{"formula": "ordered SnS0.75Se0.25Te", "sg": "No. 156", "case": "Bi at the Sn position (Bi(Sn)) (site 1 of 4), on 1 of 12 sublattice sites", "xc": "rVV10", "electronic DOS in a window of about ±0.4 eV centered on the Fermi energy [states/eV per atom]": 0.498}
{"formula": "CeOsSi3", "sg": "No. 107", "xc": "rVV10", "electronic DOS in a window of about ±0.4 eV centered on the Fermi energy [states/eV per atom]": 1.616}
{"formula": "Ti4Co3", "sg": "No. 148", "case": "Nb at the Ti position (Nb(Ti)) (next to 7 Co and 7 Ti), on 1 of 16 sublattice sites", "xc": "DFT (r2SCAN)", "remark": "doubtful: the cells may be in different spin or electronic states, so their differences needn't come from the stated change", "electronic DOS in a window of about ±0.4 eV centered on the Fermi energy [states/eV per atom]": 0.748, "spin polarization ratio near the Fermi energy [%]": 44.65, "net μ_spin per cell [μB]": 10.1}
{"formula": "Zr2Ti3NbN6", "sg": "No. 156", "xc": "DFT (r2SCAN)", "electronic DOS in a window of about ±0.4 eV centered on the Fermi energy [states/eV per atom]": 0.393}
{"formula": "Hf3Zn3N", "sg": "No. 227", "xc": "hybrid DFT (HSE06)", "electronic DOS in a window of about ±0.4 eV centered on the Fermi energy [states/eV per atom]": 0.470}
{"formula": "V3Ni", "sg": "No. 223", "case": "In at the Ni position (In(Ni)), on 1 of 8 sublattice sites", "xc": "DFT-PBEsol", "electronic DOS in a window of about ±0.4 eV centered on the Fermi energy [states/eV per atom]": 1.329}
{"formula": "TaRuSi", "sg": "No. 11", "case": "neutral Ta vacancy (V(Ta)) (next to 7 Ru and 5 Si), 36 atoms per supercell", "xc": "r2SCAN+D3(BJ)", "electronic DOS in a window of about ±0.4 eV centered on the Fermi energy [states/eV per atom]": 0.594}
{"formula": "ZrTiMoPd", "sg": "F-43m", "case": "neutral Mo vacancy, 32-atom cell", "xc": "DFT (r2SCAN)", "electronic DOS in a window of about ±0.4 eV centered on the Fermi energy [states/eV per atom]": 0.658}
{"formula": "rutile-type RuO2", "xc": "DFT (LDA)", "electronic DOS in a window of about ±0.4 eV centered on the Fermi energy [states/eV per atom]": 0.662}
{"formula": "Sr2Cu4AlGe3", "sg": "P-4m2", "case": "neutral Cu vacancy (site 2 of 3), 30-atom cell", "xc": "DFT (r2SCAN)", "electronic DOS in a window of about ±0.4 eV centered on the Fermi energy [states/eV per atom]": 0.422}
{"formula": "B3N2As", "sg": "P3m1", "case": "neutral B-on-As antisite (site 2 of 2), 48-atom cell", "xc": "TM", "electronic DOS in a window of about ±0.4 eV centered on the Fermi energy [states/eV per atom]": 0.058}
{"formula": "Sc5Ga3", "sg": "No. 12", "case": "Ge at the Ga position (Ge(Ga)) (site 2 of 2), on 1 of 12 sublattice sites", "xc": "DFT (r2SCAN)", "remark": "doubtful", "electronic DOS in a window of about ±0.4 eV centered on the Fermi energy [states/eV per atom]": 0.776}
{"formula": "Be17Ta2", "sg": "No. 166", "case": "neutral Ta vacancy (V(Ta)), 38 atoms per supercell", "xc": "revTPSS", "electronic DOS in a window of about ±0.4 eV centered on the Fermi energy [states/eV per atom]": 0.181}
{"formula": "TiHg2Cd", "sg": "No. 123", "case": "neutral Ti on the Hg site (Ti(Hg)), 32 atoms per supercell", "xc": "DFT-PBEsol", "electronic DOS in a window of about ±0.4 eV centered on the Fermi energy [states/eV per atom]": 0.881, "net μ_spin per cell [μB]": 0.000, "maximum local spin moment [μB]": 0.000, "spin polarization ratio near the Fermi energy [%]": -1.87}
{"formula": "Co3Pd5Ni2", "sg": "No. 156", "xc": "DFT (LDA)", "electronic DOS in a window of about ±0.4 eV centered on the Fermi energy [states/eV per atom]": 1.281, "spin polarization ratio near the Fermi energy [%]": -56.66, "maximum local spin moment [μB]": 1.925}
{"formula": "Ta5MoN6", "sg": "P31m", "case": "neutral H interstitial, 36-atom cell", "xc": "DFT-PBEsol", "electronic DOS in a window of about ±0.4 eV centered on the Fermi energy [states/eV per atom]": 0.359}
{"formula": "Co3Si", "sg": "No. 194", "case": "Ag at the Co position (Ag(Co)), on 1 of 18 sublattice sites", "xc": "BEEF-vdW", "electronic DOS in a window of about ±0.4 eV centered on the Fermi energy [states/eV per atom]": 1.421}
{"formula": "Hf3MoC4", "sg": "No. 2", "xc": "DFT-PBEsol", "electronic DOS in a window of about ±0.4 eV centered on the Fermi energy [states/eV per atom]": 0.318}
{"formula": "MgIr4Zn2Ga", "sg": "P4/mmm", "xc": "DFT-PBEsol", "electronic DOS in a window of about ±0.4 eV centered on the Fermi energy [states/eV per atom]": 0.603}
{"formula": "NbWCrMn", "sg": "No. 216", "case": "neutral W vacancy (V(W)), 32 atoms per supercell", "xc": "SOGGA", "electronic DOS in a window of about ±0.4 eV centered on the Fermi energy [states/eV per atom]": 0.772, "net μ_spin per cell [μB]": 0.006, "maximum local spin moment [μB]": 0.001}
{"formula": "C15 TiCo2", "sg": "No. 227", "case": "Pb at the Ti position (Pb(Ti)), on 1 of 8 sublattice sites", "xc": "SCAN+rVV10", "electronic DOS in a window of about ±0.4 eV centered on the Fermi energy [states/eV per atom]": 1.310}
{"formula": "ordered Zr0.75Ti0.25N", "sg": "No. 12", "xc": "hybrid DFT (HSE06)", "electronic DOS in a window of about ±0.4 eV centered on the Fermi energy [states/eV per atom]": 0.310}
{"formula": "Ba2Au3SnSb4", "sg": "C222", "case": "Sr substituting for Ba, 1 in 6", "xc": "DFT (r2SCAN)", "electronic DOS in a window of about ±0.4 eV centered on the Fermi energy [states/eV per atom]": 0.304}
{"formula": "Ti15PtC10", "sg": "No. 160", "xc": "HSE03", "electronic DOS in a window of about ±0.4 eV centered on the Fermi energy [states/eV per atom]": 0.431}